Calculated properties

crystal; system; method; forming H–C bond length [Å]; MBO(H···C) for the bond being formed
TS of the protolysis Al(C2H5)2(NH2)(g) + NH3(g) → Al(C2H5)(NH2)2(g) + C2H6(g); on the singlet potential energy surface; ωB97X-D3(BJ); 1.45; 0.38